DFT results

Crystal & Case & Method & Remark & log10 of the equilibrium fractional coverage by the intact molecule at 250 °C, ignoring reactions \\
\hline
0.25 ML O(hcp)/Ru(0001) in the (2×2) phase & bis(ethylcyclopentadienyl)ruthenium adsorbed on a full inhibitor layer of butanethiol (bound by BuSH → C4H9S* + ½ H2; 5.7 per nm²), 1.76 nm² cell, gas at 10 Pa & transition-state theory on optB88-vdW//r²SCAN+rVV10 & not checked against measurements; with estimated vibrations & -8.9 \\
bare TiN(100) & bis(acetylacetonato)dioxomolybdenum adsorbed on a full inhibitor layer of butanethiol (bound by BuSH → C4H9S* + ½ H2; 5.6 per nm²), 1.78 nm² cell, gas at 10 Pa & transition-state theory on rev-vdW-DF2//r²SCAN+rVV10 & not checked against measurements; its electronic state is in doubt; the reference layer relaxed to a lower form; with estimated vibrations & -10.4 \\